crystal; space group; system; theory; remark; result
unpassivated silicon (100) in the p(2×2) tilted-dimer structure; -; "N atom (in C2H6N; bonded to 2 C, and to Si of the surface) of reacted Ta(NMe2)5 (split into C6H18N3Ta (on Si) and 2 × C2H6N (on Si)), coverage 0.85 per nm²"; r²SCAN on r²SCAN+rVV10 geometries; other products may be lower; "Bader effective charge of nitrogen in the ground state -1.55 e; Bader charge of N with the core hole (hole charge included) -1.35 e; Bader electron gain ΔN of the adsorbate in response to core ionization (overestimates the transferred charge) 0.17"
bixbyite In2O3; -; Ir at the In position (Ir_In), in its lowest form at each charge; DD-r²SCAN; "the supercell may bias an open shell's anisotropy; not checked against measurements"; "min. slope of formation energy vs. (001) biaxial tensile strain across orientational variants of the defect, q = +2, E_F = VBM 9 meV/%; max. slope of formation energy vs. (001) biaxial tensile strain across orientational variants of the defect, q = +2, E_F = VBM 54 meV/%; minimum ∂E_form/∂ε over orientations, uniaxial tension along [110] with lateral relaxation, charge state +2, Fermi level at E_v -4 meV/%; max ∂E_form/∂ε for [110] uniaxial stress, tension positive, maximum taken over orientations, charge state q = +2, ε_F = VBM 36 meV/%"
fragmentation of surface-bound Al(C2H5)3 into Al(C2H5)2 and C2H5 adsorbates on Al-terminated θ-CuAl2(001) after preadsorption of 4.1 × 10¹⁴ C2H5/cm²; -; 1.46 nm² cell; optB88-vdW//rev-vdW-DF2; "the same calculation in rev-vdW-DF2 missed its lab check on clean surfaces' barriers; the layer rearranges into a higher form than its reference, and a lower one may exist; getting through the layer probably has a higher barrier; it binds differently on the clean surface"; change in transition-state energy from the clean surface, with both energies relative to the gas 0.51 eV
diamond-cubic Ge; Fd-3m; native Ge interstitial (Ge_i), at the measured lattice, charge +1, spin 1/2, about Cs symmetry, nucleus: Ge with 4 Ge at 2.41 to 2.44 Å, 7.33 Å from the atom with the most spin; PBEsol on HSE06 geometries; this charge is never the stable one; spin-up minus spin-down electron count in the atom's Voronoi cell 0.024 electrons
an isolated pair of neutral Cl and Sr atoms; -; lowest electronic state found, classical scattering by the repulsive part of the potential, by centre-of-mass energy; scalar-relativistic LDA; not checked against measurements; "transport cross section at 100 eV 4.18 Å²; transport cross section at 300 eV 2.45 Å²; transport cross section at 1000 eV 1.17 Å²; transport cross section at 3000 eV 0.559 Å²"
NbSi2 (niobium silicide); P6422; (0001) facet; r²SCAN+rVV10//rev-vdW-DF2; not checked against measurements; surface energy σ 2.65 J m⁻²
gaseous RuF5; -; name: ruthenium pentafluoride; binary-encounter-Bethe (BEB) theory on Hartree-Fock orbitals with an ωB97M-V threshold; "not checked against measurements; its ionization threshold is unsure; Hartree-Fock's electronic state may differ from DFT's"; "Maxwellian electron-impact ionization rate coefficient at T_e = 2 eV 1.5e-17 m³/s; Maxwellian electron-impact ionization rate coefficient at T_e = 3 eV 2.4e-16 m³/s; Maxwellian electron-impact ionization rate coefficient at T_e = 5 eV 3e-15 m³/s; Maxwellian electron-impact ionization rate coefficient at T_e = 10 eV 2.8e-14 m³/s"
fluorinated wurtzite ZnO(10-10), with 11.9 F per nm²; -; -; HSE06//r²SCAN+rVV10; "the surface is metastable, as it has a lower form; a thin slab's edges, which may be those of its other face"; "VBM energy with respect to the vacuum level -8.88 eV; E_CBM (vs. vacuum) -5.81 eV"